Computed values

Task: estimate the r²SCAN result for ordered InSe0.5S0.5 (Pmn21).
Answer: harmonic mean of the directional hole effective masses 0.679 m_e

Q: What does PBE+D3 give for ClNZn2 (R3m) ((0001) biaxial strain, ε = +2%)?
A: The average volume per atom is 17.4 Å3/atom.

Task: estimate the PBE result for CuLaO4Y (Aem2) ((010) biaxial strain, ε = +1.2%).
Answer: average volume per atom 13.5 Å3/atom

Q: What does PBEsol give for Al8Cu4Y (I4/mmm) ((001) biaxial strain, ε = +3%)?
A: The theoretical band gap is 0.00 eV.

Q: What does RPBE give for a sheet of Sn3SSe5 (remark: doubtful)?
A: The conduction band minimum below the vacuum level is 5.00 eV.

Task: estimate the PBE result for Ag2CuSn (Pm) (-1.6% uniaxial strain along [010]).
Answer: first-shell Ag bond distance (max.) 3.333 Å and average transverse strain 0.641 %

Q: What does PBE give for Al2S3 (aluminium sulphide) (R-3) (fixed Cr2S3 cell)?
A: The mean nearest-neighbour (NN) spacing is 2.357 Å and the mean distance d_avg of the 6 nearest atoms from the Al site is 2.390 Å.

Q: What does PBE+D3(BJ) give for ordered Ge2.5Si0.5N4 (R-3m) (remark: doubtful: it includes the strain energy of another functional's geometry)?
A: The formation energy is -0.23 eV per atom.